We ran DFT (r2SCAN) on a Zn atom (neighbours O at 1.89, 1.96 and 2.11 Å; H at 1.59 Å; nearest metal Ga at 2.92 Å; 1.59 Å from the defect) at interstitial H (charge -1; as H on metal; nearest metals Zn at 1.6 Å, In at 1.9 Å, Zn at 2.6 Å, Ga at 3.0 Å and In at 3.3 Å) in InGaZnO4 in the amorphous phase (remark: such values missed their lab check; a learned potential made the glass; usually not the lowest form at this charge) and found that its QCC C_Q for Zn-67 is 25.9 MHz and its quadrupolar asymmetry parameter ηQ is 0.87.